Crystal & Symmetry & Case & Theory & Remark & Result \\
\hline
amorphous oxide with a metal composition of In:Ga:Zn = 1:3:2 & - & O atom (neighbours Ga at 1.86 Å (which has 4 O), Zn at 1.94 Å (4 O), In at 2.14 Å (5 O)), defect-free, melt-quenched sample 5 & r2SCAN ΔSCF & not checked against measurements; a learned potential made the glass & core-level O 1s binding-energy shift (relative to its element's mean in the defect-free film) -0.29 eV \\
surface-chlorinated monoclinic HfO$_2$(-111) (Cl coverage: 9.2 atoms/nm²) & - & reaction Hf(OCH3)3* + Cl* → Hf vacancy + HfCl(OCH3)3(g) at a top Hf atom (originally bonded to 4 O and 3 Cl), 1.31 nm² supercell & r2SCAN+rVV10 & not checked against measurements; includes the strain of a crowded layer; may include a rearrangement of the surface & desorption energy of the etch product 3.33 eV \\
amorphous SiO2 with 4.1 OH per nm² & - & reaction O-[C3H9Si]* + CoCp2 → O-Co(C5H5)* + [C3H9Si]C5H5 (CoCp2 = bis(cyclopentadienyl)cobalt) at a full inhibitor layer of (dimethylamino)trimethylsilane (bound by SiMe3(NMe2) + H* → SiC3H9* + C2H7N; 2.8 per nm²), less one molecule per cell,, 1.45 nm² cell, gas at 10 Pa & transition-state theory on HSE06-D3(BJ)//r2SCAN+rVV10 & not checked against measurements; a structure isn't fully relaxed; from a constrained structure, not a true saddle; one patch of a glass that a learned potential made; the final products' energy is unknown; the slab has a lower form; with estimated vibrations & log10 of the net rate per site in s⁻¹, ignoring competing reactions (150 °C) -35.4; log10 of the net rate per site in s⁻¹, ignoring competing reactions (250 °C) -28.9; log10 of the net rate per site in s⁻¹, ignoring competing reactions (350 °C) -24.5 \\
CH$_3$C(O)NCH$_2$(ads) on Ni(111) & - & - & r2SCAN+rVV10//rev-vdW-DF2 & the same calculation in rev-vdW-DF2 missed its lab check on binding energies & harmonic free energy of adsorption at 10 Pa (200 °C) -1.17 eV; harmonic free energy of adsorption at 10 Pa (300 °C) -0.87 eV; harmonic free energy of adsorption at 10 Pa (400 °C) -0.57 eV \\
amorphous oxide with a metal composition of In:Ga:Zn = 4:2:3 & - & In atom (neighbours O at 2.14, 2.15, 2.16, 2.17, 2.21 and 2.27 Å; nearest metal Zn at 3.20 Å; 4.55 Å from the defect) at an O vacancy (charge +1; the missing O was bonded to 2 In and 2 Zn; nearest metals In at 1.9 Å, Zn at 2.2 Å, In at 2.3 Å, Zn at 2.6 Å and In at 3.4 Å) & r2SCAN & a learned potential made the glass; this form is never the stable one in HSE06 & net s spin on the atom (in its PAW sphere) 0.001 electrons; net p spin on the atom (in its PAW sphere) 0.001 electrons; net d spin on the atom (in its PAW sphere) 0.001 electrons \\
lithium and titanium co-doped zinc blende AlN, 4.17 at.% Li and 8.33 at.% Ti on the cation sublattice & - & no applied stress, one SQS realization with cell contents Al$_{42}$Ti$_4$Li$_2$N$_{48}$ & LDA & not checked against measurements & lattice constant a 4.366 Å \\
B substituting for Si at the (211) twin boundary in C11b MoSi$_2$ & - & solute concentration at the boundary of 1 atom/0.85 nm² & PBEsol & not checked against measurements & segregation energy from a substitutional site in bulk MoSi2 (negative if bound) (most stable site) -1.06 eV \\
Si2N2O & Cmc21 & vacancy of O next to a vacancy of O, charge +1, spin 1/2, about Cs symmetry, nucleus: Si with 3 N at 1.69 to 1.70 Å, with the most spin, mean of 2 alike & r2SCAN on HSE06 geometries & this charge is never the stable one & net spin on the atom (in its Voronoi cell) 0.293 electrons \\
clean (0001)-oriented α-Al$_2$O$_3$ surface & - & C atom (bonded to 3 H and S) of intact adsorbed MeSH, at a coverage of 0.73/nm² & HSE06 ΔSCF on r2SCAN+rVV10 geometries & not checked against measurements & core-level C 1s binding-energy shift (relative to C bonded to 3 H and S in gaseous MeSH) -0.19 eV \\
β-trisilicon tetranitride & - & (H$_\text{i}$ + Ge$_\text{Si}$) complex, charge +1, C1 symmetry, atom: the defect's H, with 1 N as neighbours & r2SCAN & - & distance H···N (to the nearest acceptor that the N-H faces) 1.63 Å; distance N···N (to the nearest acceptor that the N-H faces) 2.7 Å; angle N-H···N (to the nearest acceptor that the N-H faces) 180 degrees \\
bare Mo(110) & - & F atom (bonded to 3 Mo of the surface) of reacted HF (split into F (on Mo) and H (on Mo)), coverage 0.89 per nm² & RPBE ΔSCF on r2SCAN+rVV10 geometries & not checked against measurements; other products may be lower & core-level F 1s binding-energy shift (relative to F bonded to H in gaseous HF, after adding the adsorbate-free surface's work function) -5.28 eV \\
NH$_2$NH(ads) on Cu(111) & - & - & rev-vdW-DF2 & - & net Bader charge on the adsorbate -0.38 e; work function change on adsorption (one adsorbate per 0.9 nm²) -1.02 eV; highest harmonic wavenumber of the adsorbate 3363 cm-1 \\
amorphous InGaZnO4 with 6.9 OH per nm² & - & reaction O-Sn(OMe)3* + H2O → O-Sn(OH)(OMe)2* + MeOH (co-reactant's ligand exchange; following O-H* + Sn(OMe)4 → O-Sn(OMe)3* + MeOH; the grafted Sn is bonded to one O and one OH of the surface), 1.16 nm² cell & rev-vdW-DF2//r2SCAN+rVV10 & r2SCAN+rVV10 missed its lab check on barriers; a higher saddle may lie on the way; one patch of a glass that a learned potential made; the barrier may be largely the molecule's release from another site & activation barrier (from the adsorbed state) 0.95 eV; transition-state energy (relative to the separated reactants) -0.04 eV; reverse barrier (from the adsorbed products) 0.55 eV; overall barrier (largest rise from any state to a later one, desorption included) 1.19 eV \\
adsorbate-free GaN(11-20) & - & neutral Ge atom on Ga's site, 1.14 nm² supercell & r2SCAN+rVV10 & this method missed its lab check; the reference has a trapped carrier, so it depends on that one's depth & segregation energy from the fifth atomic layer to the top atomic layer (negative if favourable) -1.40 eV; segregation energy from the fifth atomic layer to the second atomic layer (negative if favourable) -0.62 eV; segregation energy from the fifth atomic layer to the third atomic layer (negative if favourable) -0.39 eV; segregation energy from the fifth atomic layer to the fourth atomic layer (negative if favourable) -0.16 eV \\
ZrO$_2$(001) (monoclinic, hydroxylated, bridging OH at 7.5 nm⁻²) & - & Hf atom (in Cl3Hf; bonded to 3 Cl, and to 3 O of the surface) of the adsorbed product of the step O-H* + HfCl4 → O-HfCl3* + HCl, at a coverage of 0.93/nm² & r2SCAN ΔSCF on r2SCAN+rVV10 geometries & not checked against measurements; the product may have lower forms; less sure for a transition metal in a compound & core-level Hf 4f7/2 binding-energy shift (relative to Hf bonded to 4 Cl in gaseous HfCl4) -2.47 eV; initial-state part of the Hf 4f7/2 shift (relative to Hf bonded to 4 Cl in gaseous HfCl4) -1.30 eV; final-state (screening) part of the Hf 4f7/2 shift (relative to Hf bonded to 4 Cl in gaseous HfCl4) -1.17 eV \\
amorphous In-Ga-Zn oxide (In:Ga:Zn = 3:1:1) & - & O atom (bonded to 2 In, 1 Ga and 1 Zn; 2.53 Å from the defect) at an O vacancy holding two H (charge +2; as one H on metal and a hydroxyl; the missing O was bonded to 1 In and 3 Zn; nearest metals In at 2.0 Å, Zn at 2.1 Å, Zn at 2.3 Å, Zn at 2.8 Å and Zn at 3.1 Å) & HSE06 on r2SCAN geometries & such values missed their lab check; a learned potential made the glass & quadrupole coupling C_Q of ¹⁷O 2.83 MHz \\
amorphous oxide with a metal composition of In:Ga:Zn = 2:2:1 & - & O atom (bonded to 1 In and 2 Ga at 1.85 to 2.28 Å), defect-free, melt-quenched sample 7 & HSE06 on r2SCAN geometries & such values missed their lab check; a learned potential made the glass & quadrupole coupling C_Q of ¹⁷O 6.15 MHz \\
gas-phase dissociative electron attachment e⁻ + TiCpMe → TiCp⁻ + CH3 & - & - & ωB97M-V//ωB97X-D3(BJ) & not checked against measurements; a ground state's spin is unsure & thermochemical threshold energy at 0 K 2.51 eV \\
amorphous In-Ga-Zn oxide (In:Ga:Zn = 2:3:1) & - & O atom (neighbours Ga at 1.83 Å (which has 4 O), Ga at 1.94 Å (5 O), Zn at 2.25 Å (5 O), In at 2.38 Å (6 O); 2.39 Å from the defect) at an O vacancy (charge +2; the missing O was bonded to 2 Ga and 1 Zn; nearest metals Zn at 1.6 Å, Ga at 2.4 Å, Ga at 2.7 Å, Zn at 3.5 Å and Ga at 3.5 Å) & LAK ΔSCF on r2SCAN geometries & not checked against measurements; a learned potential made the glass; without the cell's charged background, about 0.2 eV higher per unit of positive charge & core-level O 1s binding-energy shift (relative to its element's mean in the defect-free film) 0.10 eV \\
amorphous oxide with a metal composition of In:Ga:Zn = 1:2:1 & - & O atom (bonded to 1 In, 1 Ga and 2 Zn; 3.45 Å from the defect) at interstitial H (charge +1; as a hydroxyl; nearest metals Ga at 2.5 Å, In at 2.7 Å, Zn at 2.7 Å, In at 2.9 Å and Ga at 2.9 Å) & LAK on r2SCAN geometries & such values missed their lab check; a learned potential made the glass & quadrupole coupling C_Q of ¹⁷O 2.12 MHz \\
Cl-terminated Si(100)-(2×1) (one Cl per dimer atom) & - & etch step (*Si)2(*SiCl)SiCl + CF2(g) → (*Si)2SiCl-CF2-*SiCl (CF2 inserting into the Si-Si dimer bond), cell area 1.18 nm² & rev-vdW-DF2//r2SCAN+rVV10 & not checked against measurements & adsorption energy before reaction (negative if bound) -0.11 eV; reaction energy (from the separated reactants to the product) -2.10 eV \\
amorphous oxide with a metal composition of In:Ga:Zn = 5:1:3 & - & In atom (neighbours O at 2.11, 2.18, 2.18, 2.27 and 2.38 Å; H at 1.76 Å; nearest metal Zn at 2.98 Å; 1.76 Å from the defect) at interstitial H (charge -1; as H on metal; nearest metals In at 1.8 Å, Ga at 2.0 Å, Ga at 2.6 Å, Zn at 2.8 Å and In at 3.4 Å) & LAK ΔSCF on r2SCAN geometries & not checked against measurements; a learned potential made the glass; usually not the lowest form at this charge; without the cell's charged background, about 0.2 eV higher per unit of positive charge & core-level In 3d binding-energy shift (relative to its element's mean in the defect-free film) -0.32 eV \\
interstitial O$_2$ in a-InGaZnO with In:Ga:Zn = 2:1:2 & - & next to a cavity, relaxed structure at charge 0: triplet-state O$_2$, first O not metal-bound, second O bound to Zn at 2.32 Å, E$_F$ = E$_C$, O$_2$ gas reference & DD-PBE0 & a learned potential made the glass; not checked against measurements, and a related check on crystals missed; without dispersion; one site in one model; includes a lasting rearrangement of the glass & formation energy (charge -1) 0.37 eV \\
gas-phase dissociative electron attachment e⁻ + Ru(dmpd)2 → Ru(dmpd)⁻ + dmpd & - & dmpd: 2,4-dimethylpentadienyl & B2GP-PLYP-D3(BJ)//ωB97X-D3(BJ) & not checked against measurements; spin-contaminated & thermochemical threshold energy at 0 K 4.68 eV \\